Simulation summary

B4 C1 N2 (space group I4$_{1}$/amd, tetragonal) by GGA-PBEsol => net magnetic moment μ 0.00 Bohr magnetons per atom
Be7 Mg1 O8 (space group P3m1, trigonal) by r2SCAN meta-GGA => D$_{calc}$ 3.01 g/cm³, decomposition energy (negative if stable) 81 meV/atom, cohesive energy 6.09 eV atom⁻¹